First-principles data

compound; case; method; remark; enthalpy at 298 K relative to the separated reactants [kJ/mol]
product complex of the gas-phase ligand exchange Pt(CH3)2(cod) + AlH3 → PtH(CH3)(cod) + AlH2(CH3); "singlet; cod: 1,5-cyclooctadiene"; ωB97M-V//ωB97X-D3(BJ); not checked against measurements; -140.6
intermediate in the gas-phase ligand-exchange reaction Ga(C2H5)3 + AlCl3 → Ga(C2H5)2Cl + Al(C2H5)Cl2; singlet, both breaking and forming bonds present; PBE0-D3(BJ)//ωB97X-D3(BJ); not checked against measurements; -102.5
product complex in the ReCl4 + SiH3Cl abstraction channel of the gas-phase ReCl5 + SiH3 reaction; total spin 3/2; PW6B95-D3(BJ)//ωB97X-D3(BJ); "not checked against measurements; strong spin-orbit coupling is left out"; -231.9
intermediate in the gas-phase ligand-exchange reaction RhCl(PF3)2 + AlI3 → RhI(PF3)2 + AlClI2; singlet, both breaking and forming bonds present; PW6B95-D3(BJ)//ωB97X-D3(BJ); not checked against measurements; -211.9
reactant complex of the gas-phase oxidative addition Ir(MeCp) + SiH2Cl2 → IrH(SiHCl2)(MeCp); triplet state; PBE0-D3(BJ)//ωB97X-D3(BJ); "not checked against measurements; strong spin-orbit coupling is left out"; -120.4
reactant complex (MoOF4 + SiH3OSiOSiH3 → MoO(SiF(OSiH3)2)F3, gas phase); "singlet; second reactant: a molecular model of a twofold Si, which is a silylene; surface modeled: silica"; PW6B95-D3(BJ)//ωB97X-D3(BJ); not checked against measurements; -51.2
the product complex of the gas-phase ligand exchange Ta(CH3)3Cl2 + AlH3 → TaH(CH3)2Cl2 + AlH2(CH3); singlet; ωB97M-V//ωB97X-D3(BJ); not checked against measurements; -113.4
reactant complex of the gas-phase ligand exchange Ir(C2H4)2Cp + Al(CH3)3 → Ir(C2H4)2(CH3) + Al(CH3)2Cp; singlet state; ωB97M-V//ωB97X-D3(BJ); not checked against measurements; -55.3
reactant complex for gas-phase oxidative addition of Si2H6 to W(CO)5 to give W(SiH3)2(CO)5; singlet state; PW6B95-D3(BJ)//ωB97X-D3(BJ); not checked against measurements; -97.5
pre-reaction complex for the gas-phase abstraction reaction MoCl5 + SiCl3 → MoCl4 + SiCl4; triplet state; PW6B95-D3(BJ)//ωB97X-D3(BJ); not checked against measurements; -18.8
product complex in the MoOF3 + SiH3F abstraction channel of the gas-phase MoOF4 + SiH3 reaction; 2S+1 = 2; ωB97M-V//ωB97X-D3(BJ); not checked against measurements; -274.1
reactant complex of the gas-phase protolysis Rh(C2H4)2(acac) + HCOOH → Rh(C2H4)2(HCOO) + Hacac; "singlet; Hacac: acetylacetone (enol), acac: acetylacetonate"; PBE0-D3(BJ)//ωB97X-D3(BJ); not checked against measurements; -36.6
reactant complex for gas-phase oxidative addition of SiH2Cl2 to Co(CO)3 to give Co(SiH2Cl)Cl(CO)3; 2S+1 = 2; r2SCAN-D4//ωB97X-D3(BJ); not checked against measurements; -71.7
gas-phase MoO2I2 + Si2H6 silylation product complex before separation into MoO2(SiH3)I and SiH3I; singlet state; PW6B95-D3(BJ)//ωB97X-D3(BJ); not checked against measurements; 34.1
intermediate of the gas-phase ligand exchange WH2Cp2 + AlCl3 → WH2CpCl + AlCpCl2; singlet, both breaking and forming bonds present; PBE0-D3(BJ)//ωB97X-D3(BJ); not checked against measurements; 9.3
reactant complex of the gas-phase abstraction Ir(acac)(CO)2 + NH2 → Ir(CH3C(O)CHC(CH2)O)(CO)2 + NH3; "doublet; acac: acetylacetonate"; r2SCAN-D4//ωB97X-D3(BJ); not checked against measurements; -12.0